Computed values

optB88-vdW gives RbKNa2SeS in Imm2 (remark: doubtful: it includes the strain energy of another functional's geometry) an enthalpy of mixing ΔH_mix from the P4mm end members RbKNa2Se2 and RbKNa2S2 of 5.110 meV per atom.